Calculated properties

When the (102) surface of CuAuAl2Te4 in I-4 (ending in CuAuAl2Te3 over Te, from the bulk band edges) is calculated with r²SCAN+rVV10, the conduction band minimum below the vacuum level is 3.90 eV.
When a Fᵢ center in matlockite-type strontium fluorochloride is calculated with r²SCAN with HSE06 band edges (remark: further charges may be stable), the ε(0/+) − Ev is 1.83 eV, the Ec − ε(0/+) is 5.54 eV, the ε(−/0) − Ev is 1.99 eV and the Ec − ε(−/0) is 5.38 eV.
We ran r²SCAN on the (100) surface of In₃La₄Zn in #123 (top layer half a layer of La, then ZnIn₃) and found that its E_vac − EF is 2.59 eV.
We ran r²SCAN on Ptᵢ migration in corundum alumina (q = 0) (remark: r2SCAN's barrier changed by +0.32 eV from the smaller supercell to the larger, so it may not be converged in the cell's size) and found that its migration barrier for 3D percolation is 1.25 eV.
When the (110) surface of Gd2Au2Sn in P4/mbm (ending in half a plane of Sn over Gd) is calculated with r²SCAN, the E_vac − EF is 3.81 eV.
When a Gd_Ga center in Ga₂SSi in #122 is calculated with r²SCAN with HSE06 band edges (remark: further charges may be stable), the N_unpaired (excluding 4f, q = +2) is 0.00, the N_unpaired (excluding 4f, q = 0) is 0.00 and the N_unpaired (excluding 4f, q = -1) is 1.
When Co and Si on each other's sites in CoSiTi in #62 (charge: 0) is calculated with r²SCAN, the formation energy of a close antisite pair is 2.67 eV.
We ran r²SCAN on the (0001) surface of scandium sulfate in #167 (top layer Sc, then 3 O, from the bulk band edges) and found that its ionisation energy is 7.84 eV.
We ran r²SCAN on a random alloy of Fe₁.₅Co₀.₅B in #140 and found that its alloy mixing energy E_mix is -7.1 meV/atom, its regular solution parameter Ω is -0.056 eV per shared site, its net spin magnetization is 1.40 μB per atom, its crystallographic density Dx is 7.63 g/cc and its relative volume deviation from Vegard's law is -0.2 %.
When PSe₄Y in #2 is calculated with HSE, the theoretical energy band gap of an isolated layer is 2.39 eV.
We ran r²SCAN on a neutral Va_Si center in As₃PSi₂Zn₂ in #5 (at the Si-rich extreme) (remark: ends as As on Si's site beside a vacancy of As) and found that its defect formation energy is 2.78 eV.
When Si on As's site in AuAsO4 in C2/c is calculated with r²SCAN with HSE06 band edges, the number of unpaired electrons in the 0 charge state is 1 and the number of unpaired electrons in the -1 charge state is 0.00.